Calculated properties

PW6B95-D3(BJ)//ωB97X-D3(BJ) gives a gas-phase ligand-exchange intermediate (reactants YCl3 + Al(C2H5)3, products Y(C2H5)Cl2 + Al(C2H5)2Cl) (spin singlet, original and newly formed bonds coexisting) (remark: not checked against measurements) an enthalpy relative to the separated reactants at 298 K of -157.9 kJ/mol. r2SCAN-D4//ωB97X-D3(BJ) gives the precursor complex for gas-phase protolysis, MoO2Br2 + CH3C(O)OH → MoO2(CH3C(O)O)Br + HBr (singlet spin state) (remark: not checked against measurements) an enthalpy relative to the separated reactants at 298 K of -39.1 kJ/mol.